Simulation summary

w-GaN:B with B at 8.33% of cation sites, 0 GPa, Ga44B4N48 quasirandom supercell, single configuration, one polar domain; DFT-HSE06 (remark: the same calculation in r2SCAN+rVV10 missed its lab check); d33: 2.0 pm/V; d31: -1.1 pm/V; d15: -2.3 pm/V; d33,f of a substrate-clamped film along the c axis: 1.47 pm/V
amorphous SiO2 with 4.1 OH per nm², reaction O-H* + RuO4 → O-RuO3(OH)* at a full inhibitor layer of trimethoxy(phenyl)silane (bound by SiPh(OMe)3 + H* → SiC8H11O2* + CH4O; 2.1 per nm²), less one molecule per cell,, 1.45 nm² cell; optB88-vdW//r2SCAN+rVV10 (remark: not checked against measurements; a lower path may exist; one patch of a glass that a learned potential made; the reference layer relaxed to a lower form; the slab has a lower form); ΔE‡ relative to the separated reactants: 0.82 eV; activation energy from the adsorbed state: 1.50 eV; inhibitor-induced shift in transition-state energy (inhibited minus uninhibited surface, each at its best site): 0.29 eV
grain boundary diffusion of F in bcc Mo along the Σ3(111)[1-10] symmetric tilt boundary; DFT-PBEsol (remark: the same calculation in r2SCAN missed its lab check); segregation energy from the Mo lattice interior, most stable bulk site as reference (negative = stable segregation): -2.26 eV
amorphous Ga2O3, O atom (neighbours Ga at 1.85 Å (which has 3 O), Ga at 1.87 Å (5 O), Ga at 1.99 Å (6 O); 2.9 Å from the defect) at an O vacancy holding one H (charge 0; as H on metal; the missing O was bonded to 3 Ga; nearest metals Ga at 1.6 Å, Ga at 1.8 Å, Ga at 2.0 Å, Ga at 3.2 Å and Ga at 3.4 Å); DFT-r2SCAN (remark: not checked against measurements; a learned potential made the glass; this form is never the stable one in HSE06); isotropic ¹⁷O hyperfine constant a_iso: -50.6 MHz; ¹⁷O hyperfine tensor eigenvalue closest to zero: -37.9 MHz; ¹⁷O HFC tensor principal value of intermediate magnitude: -38.0 MHz; principal ¹⁷O hyperfine coupling constant of largest magnitude: -76.0 MHz
diamond cubic Si (space group Fd-3m), Mo on Si's site, net spin 2 μB at charge 0 and 1 μB at charge -1; DD-r2SCAN (remark: such values missed their lab check); ΔE_rel at q = 0, initial geometry q = -1: 0.06 eV; Huang–Rhys S of the final charge state 0 after a vertical transition at the geometry of charge state -1: 1.7; ħΩ (charge 0, 0/-1 configuration coordinate): 35 meV; ΔE_rel at q = -1, initial geometry q = 0: 0.06 eV; Huang–Rhys S of the final charge state -1 after a vertical transition at the geometry of charge state 0: 1.7; ħΩ (charge -1, 0/-1 configuration coordinate): 36 meV
the gas-phase reaction SnH3(NMe2) → SnH4 + MeN=CH2; transition-state theory on CCSD(T)//PBE0-D3(BJ) (remark: not checked against measurements); log10 of the high-pressure-limit rate constant in s⁻¹ at 200 °C: -16.6; log10 of the high-pressure-limit rate constant in s⁻¹ at 300 °C: -11.3; log10 of the high-pressure-limit rate constant in s⁻¹ at 400 °C: -7.7
InGaZnO4 in the amorphous state, Zn atom (bonded to 5 O; to 4 O without the defect; 3.47 Å from the defect) at interstitial H (charge -1; as H on metal; nearest metals Ga at 1.7 Å, Zn at 1.8 Å, Ga at 2.9 Å, Zn at 2.9 Å and Ga at 3.2 Å); DFT-r2SCAN (remark: not checked against measurements; a learned potential made the glass; usually not the lowest form at this charge; without the cell's charged background, about 0.2 eV higher per unit of positive charge; with the core hole its sign may differ); initial-state contribution to the Zn 1s binding energy shift from the average over Zn atoms in the defect-free film: 0.06 eV; Zn 1s binding energy shift in the initial-state approximation, relative to the same atom without the defect: -0.39 eV
the reaction CH3NC(CH3)NCH2* → CH2NC(CH3)NCH2* + H* on Ni-terminated δ-Ni2Si(100) (axes b < a < c); r2SCAN+rVV10//rev-vdW-DF2 (remark: not checked against measurements); energy of reaction with all species adsorbed separately: 0.60 eV
amorphous 1:3:6 indium-gallium-zinc oxide, In atom (bonded to 5 O; 3.73 Å from the defect) at an O vacancy holding one H (charge -1; as H on metal; the missing O was bonded to 2 Ga and 2 Zn; nearest metals Ga at 1.3 Å, Zn at 1.8 Å, Zn at 2.0 Å, Zn at 3.1 Å and Ga at 3.6 Å); LAK on r2SCAN geometries (remark: such values missed their lab check, which had only other elements; a learned potential made the glass; metals trap two of the electrons, and in HSE06 such forms are almost never as stable as charge +1; includes a lasting rearrangement of the glass); ¹¹⁵In quadrupolar coupling constant C_Q: 248 MHz
bare Ru(0001) surface versus a methylated amorphous SiO2 surface used to model SiOCH, with 2.8 Si-CH3 and 1.4 OH per nm², initial uptake of dicarbonyl(cyclopentadienyl)(ethyl)ruthenium after the inhibitor bis(dimethylamino)dimethylsilane (100 Pa; a layer with a one-molecule gap in each cell wherever it stays, which leaves SiOCH with none), 10 Pa precursor partial pressure; transition-state theory on rev-vdW-DF2//r2SCAN+rVV10 (no better than guessing on published processes) (remark: this method missed its lab check on sticking probabilities; first steps on ideal surfaces, not a film's selectivity; one patch of a glass that a learned potential made; the slab may have a lower form; this approach missed its lab check on selectivity; uptake on Ru(0001) may be too high); log10 of the uptake rate ratio of Ru(0001) to SiOCH at 150 °C: 14.3; log10 of the uptake rate ratio of Ru(0001) to SiOCH at 250 °C: 11.8; log10 of the uptake rate ratio of Ru(0001) to SiOCH at 350 °C: 10.4
Th segregated at the Σ5 (210)[001] symmetric tilt grain boundary in fcc Ir, 1 solute atom per 0.83 nm²; DFT-r2SCAN (remark: only its sign was checked against measurements; the fracture surfaces are metastable); Rice-Wang change in work of separation per solute atom, solute at its most stable site on either fracture surface (negative if embrittling): -2.45 eV; change in work of separation per unit area (solute at its most stable site on either fracture surface): -0.47 J/m^2
SiHF2 on Si-terminated MnP-type RhSi(011), axes b < a < c; rev-vdW-DF2; shortest Si-Rh distance (adsorbate Si, surface Rh): 2.32 Å; shortest H-Rh distance (adsorbate H, surface Rh): 1.78 Å; d_max(F-Si) within the adsorbate: 1.62 Å; r(Si–H) within the adsorbate: 1.67 Å
loss of one H atom from adsorbed CHCHNH2 to the surface, forming CHCHNH* and H*, on Si-terminated NiSi2(111); r2SCAN+rVV10//rev-vdW-DF2 (remark: not checked against measurements); energy of reaction with all species adsorbed separately: -0.54 eV
amorphous 2:1:2 indium-gallium-zinc oxide, O atom (neighbours Zn at 2.01 Å (which has 4 O), Zn at 2.03 Å (4 O), In at 2.14 Å (5 O), In at 2.31 Å (4 O); 2.43 Å from the defect) at an O vacancy (charge 0; the missing O was bonded to 3 In and 1 Ga; nearest metals Ga at 1.6 Å, In at 1.9 Å, In at 2.4 Å, In at 2.4 Å and Ga at 3.5 Å), 1 eV line broadening, absolute energy scale set by the measured peak of ZnO; LAK with a full core hole on r2SCAN geometries (remark: not checked against measurements; a learned potential made the glass); O K-edge absorption cross section at the 1st of 4 peaks: 0.99 Mb; O K-edge absorption cross section at the 2nd of 4 peaks: 0.75 Mb; O K-edge XAS peak height (absolute cross section, 3rd of 4 peaks): 0.73 Mb; absolute height of the 4th of 4 oxygen K-edge XAS peaks: 0.54 Mb
Si–Si bond scission by aqueous HF2⁻ in SiH(GeH3)2-SiH3 (SiGe cluster model), extra explicit H2O: 3, etchant: 1 M, path: second alternative to the lowest found, mechanism: associative; r2SCAN-D4/SMD//B3LYP-D4 (remark: this method missed its lab check); Δ‡G at 25 °C (greatest increase from the reactants or any preceding local minimum): 117.6 kJ mol⁻¹
HfN (space group Fm-3m), S randomly substituted for N, c = 2.9/100 per lattice site, or 6% relative to N sites only, static ions, directional average; PBEsol + Kubo-Greenwood (remark: not checked against measurements); residual (zero-temperature) resistivity: 8.8 μΩ cm; ρ_res/c (c = defect concentration): 3.1 μΩ cm per % of sites
amorphous Si28B6P4O75 (BPSG, 3 B : 2 P : 14 Si), reaction P-O + H2 → P-H + H-O of one molecule with one P-O bond, for cleavage of one typical 1.56 Å bond between the P under attack (bound to 4 O) and the departing O (bound to 1 P and 1 Si, bond angle 143°); rev-vdW-DF2 on r2SCAN+rVV10 geometries (remark: barely checked against measurements; the glass is a bond-switching model; other bonds change too; probably about 0.2 eV too low, to judge by coupled cluster on molecules; the highest of 2 saddles; the H passes by way of another atom; a higher saddle may lie on the way); TS energy (relative to the isolated molecule and bare glass): 2.12 eV; transition-state energy above the molecule's lowest state beside the bond: 1.77 eV
amorphous Ga-Zn mixed oxide with a molar Ga-to-Zn ratio of 1:2, Zn atom (bonded to 4 O; 2.51 Å from the defect) at interstitial H (charge +1; as a hydroxyl; nearest metals Zn at 2.5 Å, Zn at 2.5 Å, Zn at 2.5 Å, Zn at 2.9 Å and Ga at 2.9 Å); HSE06 on r2SCAN geometries (remark: such values missed their lab check; a learned potential made the glass); ⁶⁷Zn NMR quadrupolar coupling parameter C_Q: 30.0 MHz
dissociation of BN(C(CH3)(NCH3))(CH3)* into Me-amd* and B* on the Ru(10-11) surface, Me-amd: N,N'-dimethylacetamidinate; optB88-vdW//rev-vdW-DF2 (remark: not checked against measurements); energy of reaction with all species adsorbed separately: 0.07 eV
gas-phase dissociation iPrCp → C5H4 (SMILES [C]1C=CC=C1) + iPr, parent molecule: isopropylcyclopentadienyl radical; B2GP-PLYP-D3(BJ)//ωB97X-D3(BJ) (remark: not checked against measurements); BDE(0 K): 4.31 eV
carbon dangling bond back-bonded to three silicon atoms near the interface of SiO2 on the polar basal faces of 4H-SiC (model #2), 1.0 Å into the 4H-SiC from interface 2, the C face, (000-1), of 4H-SiC against SiO2, Fermi level at the VBM of 4H-SiC, against H2 molecules; HISS (remark: one site in one model; not checked against measurements); E_f from the H-passivated site, q = +1: 2.38 eV; E_f from the H-passivated site, q = 0: 2.14 eV; E_f from the H-passivated site, q = -1: 4.13 eV
a single Cu adatom at an A step (with a square microfacet) of Co(0001); transition-state theory on r2SCAN+rVV10 with RPBE's prefactor (remark: this method missed its lab check on barriers; only a scale, as the barrier is under 3 kT); k_terrace per path for hopping (T = 25 °C): 8.3e+10 s⁻¹; k_terrace per path for hopping (T = 100 °C): 1.5e+11 s⁻¹; k_terrace per path for hopping (T = 250 °C): 3e+11 s⁻¹; k_terrace per path for hopping (T = 400 °C): 4.3e+11 s⁻¹
gas-phase dissociation CoMe(CO) → Co(CO) + CH3; PBE0-D3(BJ)//ωB97X-D3(BJ) (remark: not checked against measurements); BDE(0 K): 2.80 eV
β-Si3N4(0001) covered with NH2 (6.0 nm⁻²) and NH (6.0 nm⁻²), band of the antisymmetric Mo-C stretch of C bonded to Mo and O (mixed with the skeletal bend at C bonded to Mo and O; 2 modes per cell) at the reacting site after the step Mo(CO)6 → Mo(CO)5* + CO, cell covering 1.5 square nanometres; r2SCAN+rVV10 (remark: such values missed their lab check in r2SCAN+rVV10; the product may have lower forms); harmonic frequency ω of the band's lowest-frequency mode: 398 cm⁻¹; ν̃_harm of the band's highest-wavenumber component: 417 cm⁻¹
NbNi3 (space group Pmmn), after r2SCAN structural relaxation, unit cell with a < c < b; HSE06 + Boltzmann transport with a constant mean free path (remark: the same calculation in r2SCAN missed its lab check; a component's sign depends on the scattering that is assumed; so anisotropic that a polycrystal's value can lie far from the mean); normal Hall coefficient at 295 K (low field along a, negative for n-type conduction): 2.42 ×10⁻¹⁰ m³/C; ordinary RH (B ∥ b, B → 0, 295 K): 3.13 ×10⁻¹⁰ m³/C; normal Hall coefficient at 295 K in a weak magnetic field parallel to c (negative for n-type conduction): -0.031 ×10⁻¹⁰ m³/C; 295 K ordinary Hall coeff. (low field, avg. over directions, − for electrons, + for holes): 1.84 ×10⁻¹⁰ m³/C
clean (110) surface of tungsten, reaction Hf(NEtMe)4 → Hf(NEtMe)3* + NEtMe* (Hf(NEtMe)4 = tetrakis(ethylmethylamido)hafnium) at a full inhibitor layer of acetic acid (bound by AcOH → C2H3O2* + ½ H2; 7.4 per nm²), cell footprint 1.48 nm², gas pressure set to 10 Pa; transition-state theory on rev-vdW-DF2//r2SCAN+rVV10 (remark: not checked against measurements; a surface atom is drawn up, over an unknown barrier; from a constrained structure, not a true saddle; the inhibitors move aside, over an unknown barrier; with estimated vibrations); decadic logarithm of the rate coefficient in s⁻¹ for reaction out of the adsorbed state at 250 °C: -60.4
CH3CHCH on Si-terminated CoSi2(111); optB88-vdW//rev-vdW-DF2 (remark: the same calculation in rev-vdW-DF2 missed its lab check); E_form using CH4 gas and H2 gas as references: 2.24 eV
SiF3I(ads) → SiF3(ads) + I(ads) on tetragonal MoSi2(110) (Mo/Si termination); optB88-vdW//rev-vdW-DF2 (remark: the same calculation in rev-vdW-DF2 missed its lab check; DFT didn't follow the whole path); forward activation barrier from the adsorbed reactant: 0.13 eV; ETS relative to the gas-phase reactant: -0.71 eV
gas-phase dissociation nacnac → CH3NC(CH3)CHC(CH3)NCH2 + H, parent molecule: the neutral radical of the N,N'-dimethyl-2,4-pentanediiminato ligand; ωB97M-V//ωB97X-D3(BJ) (remark: not checked against measurements); BDE(0 K): 2.06 eV
alpha-Al2O3 (space group R-3c), C on O's site next to Mg on Al's site, charge +1, C1 symmetry, local vibrational mode: the only one; DFT-r2SCAN (remark: may lie within the host's longitudinal optical band); kinetic energy distribution (KED) fraction for the C atom in the defect: 0.58; mode kinetic energy fraction on O at 1.55 Å from the defect's C: 0.12; mode kinetic energy fraction on O at 2.15 Å from the defect's Mg: 0.06; mode kinetic energy fraction on Al at 2.01 Å from the defect's C: 0.06; mode kinetic energy fraction on O at 1.59 Å from the defect's C: 0.06; angle between the c axis and the displacement of the defect C atom: 24 °
clean Si(001)-2×1 covered by a two-atomic-layer Ge overlayer, reaction PH3(g) → PH2* + H* (dissociative adsorption) at the two atoms of one dimer (bare Ge and bare Ge), cell cross-section 2.36 nm² parallel to the surface; r2SCAN+rVV10; TS distance between the P and Ge atoms that become bonded: 2.35 Å; TS distance between the H and Ge atoms that become bonded: 1.92 Å; TS bond length of the P–H bond that is cleaved: 1.66 Å; lower bound on the imaginary mode frequency at the first-order saddle point: 903 cm⁻¹
zinc blende InP (space group F-43m), V_In defect, charge -2, spin 1/2, about C3v symmetry, nucleus: P with 3 In at 2.51 to 2.53 Å, 4.0 Å from the atom with the most spin, mean of 3 alike; r2SCAN on HSE06 geometries; spin density integrated over the atom's Voronoi cell: 0.021 electrons